Computed values

Compound	Case	Theory	Remark	Result
bare Mo(110)	AlCl3 adsorbed on a full inhibitor layer of butanethiol (bound by BuSH → C4H9S* + ½ H2; 5.9 per nm²), less one molecule per cell,, 1.54 nm² cell	transition-state theory on r2SCAN+rVV10	not checked against measurements; it binds more strongly between the inhibitors; with estimated vibrations	Arrhenius activation energy of molecular desorption (250 °C) 0.40 eV; log10 of the prefactor of molecular desorption in s⁻¹ (250 °C) 16.9; log10 of the rate constant of molecular desorption in s⁻¹ (150 °C) 12.1; log10 of the rate constant of molecular desorption in s⁻¹ (250 °C) 13.0
bare TiN(100)	tricarbonyl(trimethylenemethane)ruthenium adsorbed on a full inhibitor layer of p-toluidine (bound by toluidine → C7H8N* + ½ H2; 5.6 per nm²), 1.78 nm² cell	r2SCAN+rVV10	not checked against measurements; its electronic state is in doubt	molecular adsorption energy (negative if bound) -0.38 eV
amino-functionalized HfO$_2$(001) (monoclinic phase, μ-NH$_2$ coverage 3.8/nm², μ-OH coverage 3.8/nm²)	bis(ethylcyclopentadienyl)ruthenium adsorbed, simulation cell cross-section 1.06 nm²	transition-state theory on rev-vdW-DF2//r2SCAN+rVV10	not checked against measurements; crowded by its periodic images; the slab has a lower form	Arrhenius activation energy of molecular desorption (250 °C) 0.71 eV; log10 of the rate constant of molecular desorption in s⁻¹ (150 °C) 9.4; log10 of the rate constant of molecular desorption in s⁻¹ (250 °C) 11.1; log10 of the rate constant of molecular desorption in s⁻¹ (350 °C) 12.1; log10 of the rate constant of molecular desorption in s⁻¹ (450 °C) 12.9
amorphous Al2O3 with 7.2 OH per nm², carrying the product of O-H* + MoOF4 → O-MoOF3* + HF	reaction MoOF3* + H2 → MoHOF2* + HF, 1.11 nm² cell, gas at 10 Pa	transition-state theory on r2SCAN+rVV10	not checked against measurements; a lower path may exist; one patch of a glass that a learned potential made; the slab has a lower form	Arrhenius activation energy of the reaction from the adsorbed state (250 °C) 1.34 eV; log10 of the prefactor of the reaction from the adsorbed state in s⁻¹ (250 °C) 10.6; log10 of the rate constant of the reaction from the adsorbed state in s⁻¹ (250 °C) -2.3; log10 of the reverse rate constant in s⁻¹ (250 °C) 11.4; log10 of the reaction probability per collision (250 °C) -15.4
a-Si$_3$N$_4$ with 4.3 NH$_2$/nm² and 4.3 NH/nm²	tricarbonyl(trimethylenemethane)ruthenium adsorbed on a full inhibitor layer of 1,2-ethanedithiol (bound by ethanedithiol + NH2* → C2H5S2* + NH3; 3.4 per nm²), simulation cell cross-section 1.16 nm²	transition-state theory on ωB97M-V//r2SCAN+rVV10	not checked against measurements; one patch of a glass that a learned potential made; the reference layer relaxed to a lower form; the slab has a lower form; with estimated vibrations	log10 of the rate constant of molecular desorption in s⁻¹ (150 °C) 11.6; log10 of the rate constant of molecular desorption in s⁻¹ (250 °C) 12.8
bare W(110)	reaction [C2H3O2]* + MoO2(acac)2 → acac* + [C2H3O2]MoO2(acac)* (MoO2(acac)2 = bis(acetylacetonato)dioxomolybdenum) at a full inhibitor layer of acetic acid (bound by AcOH → C2H3O2* + ½ H2; 7.4 per nm²), 1.48 nm² cell	r2SCAN+rVV10	not checked against measurements; a surface atom is drawn up, over an unknown barrier; from a constrained structure, not a true saddle	transition-state energy (relative to the separated reactants) 6.21 eV; activation barrier (from the adsorbed state) 7.03 eV
OH-terminated a-MoO$_3$ (4.1 OH/nm²) as a model for molybdenum native oxide	reaction [C4H9S]* + Ru(tmm)(CO)3 → [C4H9S]Ru(tmm)(CO)2* + CO (Ru(tmm)(CO)3 = tricarbonyl(trimethylenemethane)ruthenium) at a full inhibitor layer of butanethiol (bound by BuSH + OH* → C4H9S* + H2O; 4.1 per nm²), simulation cell cross-section 1.46 nm²	HSE06-D3(BJ)//r2SCAN+rVV10	not checked against measurements; its electronic state is in doubt; one patch of a glass that a learned potential made	reaction energy (from the separated reactants to the adsorbed products) 1.13 eV; reaction energy (from the separated reactants to the separated products) 1.29 eV
bare Rh(111)	reaction MoCl5 → MoCl4* + Cl* at a full inhibitor layer of butanethiol (bound by BuSH → C4H9S* + ½ H2; 7.0 per nm²), 0.99 nm² cell	r2SCAN+rVV10	not checked against measurements; a structure isn't fully relaxed; a surface atom is drawn up, over an unknown barrier; from a constrained structure, not a true saddle; r2SCAN+rVV10's magnetism here may be an artefact	transition-state energy (relative to the separated reactants) 3.43 eV; shift of the transition-state energy by the inhibitor (inhibited less uninhibited surface, each at its best site) 8.36 eV
bare Ru(0001)	reaction HfCl4 → HfCl4* (between the inhibitors) at a full inhibitor layer of (dimethylamino)dimethyl(octyl)silane (bound by SiMe2(nOct)(NMe2) → SiC12H28N* + ½ H2; 1.9 per nm²), less one molecule per cell,, 1.57 nm² cell, gas at 10 Pa	transition-state theory on r2SCAN+rVV10	not checked against measurements; from a constrained structure, not a true saddle; the inhibitors move aside, over an unknown barrier; the reference layer relaxed to a lower form; the top may be a constrained point on the way into the layer; with estimated vibrations	log10 of the net rate per site in s⁻¹, ignoring competing reactions (150 °C) 4.2; log10 of the net rate per site in s⁻¹, ignoring competing reactions (250 °C) 4.1; log10 of the net rate per site in s⁻¹, ignoring competing reactions (350 °C) 4.0
pristine Cu(111)	reaction CoCp(CO)2 → Co(C5H5)(CO)* + CO* (CoCp(CO)2 = dicarbonyl(cyclopentadienyl)cobalt) at a full inhibitor layer of aniline (bound by aniline → C6H6N* + ½ H2; 5.4 per nm²), A = 1.48 nm², P = 10 Pa	transition-state theory on optB88-vdW//r2SCAN+rVV10	not checked against measurements; a surface atom is drawn up, over an unknown barrier; from a constrained structure, not a true saddle; with estimated vibrations	log10 of the rate constant of the reaction from the adsorbed state in s⁻¹ (250 °C) -16.7
OCH$_3$-terminated α-cristobalite SiO$_2$(101) (4.9 OCH$_3$/nm²)	Mo(CO)6 adsorbed, simulation cell cross-section 1.63 nm²	r2SCAN+rVV10	a lower, reacted state exists	shortest distance from the molecule's O to the surface's Si 3.26 Å; net Bader charge of the adsorbed molecule -0.02 e
SiC (4H polytype, (0001) surface, one H bound to each top Si)	reaction Si-H* + MoF6 → Si-MoF5* + HF, simulation cell cross-section 0.98 nm²	HSE06-D3(BJ)//r2SCAN+rVV10	r2SCAN+rVV10 missed its lab check on barriers; its electronic state is in doubt; on the hexagonally stacked one of this polytype's two terraces	transition-state energy (relative to the separated reactants) 1.89 eV